First-principles data

Compound & Space group & System & Theory & Remark & Result \\
\hline
MgFeSn2O6 & R3 & neutral Sn interstitial, 40-atom cell & HSEsol & - & total magnetic moment per cell 16 μB; maximum site-projected spin moment 3.558 μB \\
tetragonal Hf2Ba3O7 & No. 139 & lutetium dopant on a hafnium site (Lu_Hf), site fraction 1/4 & HSE06 & doubtful & total magnetic moment per cell 1 μB \\
cubic GaCr2Se4 & No. 227 & neutral selenium-on-gallium antisite defect (Se_Ga), 28-atom simulation cell & HISS & - & total magnetic moment per cell 26.03 μB; maximum site-projected spin moment 3.387 μB \\
Li4ZnN2 & R-3m & neutral N vacancy, 28-atom cell & MS1 & doubtful & total magnetic moment per cell 0.156 μB; maximum site-projected spin moment 0.010 μB \\
triclinic Al3Ga4AsSb6 & No. 1 & neutral gallium-site vacancy (V_Ga) (site 4 of 4), 42-atom simulation cell & AM05 & doubtful: the moment doesn't fit the electron count, so bands are partly filled on this k-mesh & total magnetic moment per cell 1.166 μB; maximum site-projected spin moment 0.206 μB \\
In3Ga2N5 & Cm & Si substituting for N (site 2 of 5), 1 in 15 & LDA & doubtful: the moment doesn't fit the electron count, so bands are partly filled on this k-mesh & total magnetic moment per cell 0.687 μB; maximum site-projected spin moment 0.217 μB \\
Mo3VSe8 & P-6m2 & neutral Mo vacancy (site 1 of 2), 36-atom cell & r2SCAN & doubtful & total magnetic moment per cell 4.944 μB \\
ilmenite-type ZnTiO3 & R-3 & Pd substituting for Zn, 1 in 8 & r2SCAN & - & total magnetic moment per cell 2 μB; maximum site-projected spin moment 1.294 μB \\
rhombohedral Al3CrZn2O8 & No. 166 & neutral zinc-site vacancy (V_Zn), 28-atom simulation cell & BLYP & - & total magnetic moment per cell 4 μB; maximum site-projected spin moment 2.227 μB \\
cinnabar-type CdTe & No. 152 & rhodium dopant on a cadmium site (Rh_Cd), site fraction 1/12 & r²SCAN+rVV10 & doubtful & total magnetic moment per cell 1 μB; maximum site-projected spin moment 0.629 μB \\
trigonal Al4In2P5As & No. 156 & tin dopant on an indium site (Sn_In) (site 1 of 2), Sn doping level: 25% & r²SCAN+rVV10 & doubtful & total magnetic moment per cell 0.444 μB; maximum site-projected spin moment 0.108 μB \\
orthorhombic Ga2SiO5 & No. 63 & nickel dopant on a gallium site (Ni_Ga), Ni doping level: 25% & r²SCAN+rVV10 & - & total magnetic moment per cell 1 μB; maximum site-projected spin moment 0.850 μB \\
RuAl2 & Fddd & Sr substituting for Ru, 1 in 8 & MN12-SX & doubtful & total magnetic moment per cell 0.000 μB \\
stannite Cu2CdGeSe4 & I-42m & Fe substituting for Cu, 1 in 8 & HSE06 & - & total magnetic moment per cell 3 μB; maximum site-projected spin moment 2.946 μB \\
orthorhombic ReCl2Br2 & No. 71 & sulfur dopant on a chlorine site (S_Cl), site fraction 1/12 & LDA & - & total magnetic moment per cell 1.002 μB; maximum site-projected spin moment 0.810 μB \\
orthorhombic CrAsSe & No. 29 & neutral arsenic self-interstitial (As_i), 24-atom simulation cell & PBEsol & doubtful & total magnetic moment per cell 15 μB; maximum site-projected spin moment 2.707 μB \\
tetragonal Ni6PtFe7 & No. 123 & cobalt dopant on a nickel site (Co_Ni) (site 2 of 3), Co doping level: 8.33% & PBEsol & doubtful: differences from other cells or methods may come from unequal k-meshes, smearings or other settings & total magnetic moment per cell 45.83 μB; maximum site-projected spin moment 2.683 μB \\
tetragonal SnZnSb2 & No. 122 & lead dopant on a zinc site (Pb_Zn), site fraction 1/10 & r²SCAN+rVV10 & doubtful & total magnetic moment per cell 0.500 μB; maximum site-projected spin moment 0.047 μB \\
stannite-type SnCdCu2S4 & - & cobalt dopant on a copper site (Co_Cu), site fraction 1/8 & r2SCAN & doubtful: the moment doesn't fit the electron count, so bands are partly filled on this k-mesh & total magnetic moment per cell 2.192 μB; maximum site-projected spin moment 2.117 μB \\
monoclinic ordered Ga0.4Al0.6N & No. 12 & carbon dopant on a nitrogen site (C_N) (site 2 of 3), site fraction 1/20 & PBEsol & doubtful & total magnetic moment per cell 0.368 μB; maximum site-projected spin moment 0.092 μB \\
monoclinic Al4Ga3P6As & No. 8 & neutral aluminum-site vacancy (V_Al) (site 1 of 4), 28-atom simulation cell & LDA & doubtful: the moment doesn't fit the electron count, so bands are partly filled on this k-mesh & total magnetic moment per cell 0.590 μB; maximum site-projected spin moment 0.087 μB \\
rhombohedral ZnK4Sb2 & No. 166 & copper dopant on a zinc site (Cu_Zn), site fraction 1/4 & PBEsol & - & total magnetic moment per cell 1 μB; maximum site-projected spin moment 0.100 μB \\
tetragonal MgBaO2 & No. 129 & hydrogen dopant on an oxygen site (H_O) (6-fold site), site fraction 1/16 & HSE06 & doubtful & total magnetic moment per cell 0.500 μB; maximum site-projected spin moment 0.022 μB \\
monoclinic ordered ZnS0.5Te0.5 & No. 8 & neutral zinc-site vacancy (V_Zn) (site 5 of 6), 36-atom simulation cell & LDA & - & total magnetic moment per cell 0.000 μB; maximum site-projected spin moment 0.000 μB \\
LuGaB2O5N & P1 & far pair & vdW-DF-C09 & - & total magnetic moment per cell 2 μB; maximum site-projected spin moment 0.685 μB \\
open-framework Si (Si24) & Cmcm & Nb substituting for Si (site 2 of 3), 1 in 36 & r2SCAN & - & total magnetic moment per cell 1 μB; maximum site-projected spin moment 0.625 μB \\
trigonal ordered Mg0.25Cd0.75S & No. 156 & copper dopant on a magnesium site (Cu_Mg), site fraction 1/4 & PBEsol & doubtful: the moment doesn't fit the electron count, so bands are partly filled on this k-mesh & total magnetic moment per cell 0.796 μB; maximum site-projected spin moment 0.282 μB \\
WAlO4 & C2/m & Pb substituting for Al, 1 in 6 & r²SCAN-L & - & total magnetic moment per cell 1 μB; maximum site-projected spin moment 0.799 μB \\
monoclinic ordered Mg0.5Zn0.5S0.5Se0.5 & No. 8 & lithium dopant on a zinc site (Li_Zn) (site 1 of 3), site fraction 1/9 & PBEsol & doubtful & total magnetic moment per cell 0.025 μB; maximum site-projected spin moment 0.003 μB \\
Ga2Al4As3Sb3 & Pm & neutral As vacancy (site 2 of 3), 24-atom cell & AM05 & doubtful & total magnetic moment per cell 0.126 μB; maximum site-projected spin moment 0.008 μB \\
cubic InCuAgSc & No. 216 & cobalt dopant on a copper site (Co_Cu), site fraction 1/8 & BEEF-vdW & doubtful & total magnetic moment per cell 0.841 μB \\
orthorhombic InCaClBr2 & No. 63 & neutral chlorine-site vacancy (V_Cl), 30-atom simulation cell & r2SCAN & - & total magnetic moment per cell 1 μB; maximum site-projected spin moment 0.153 μB \\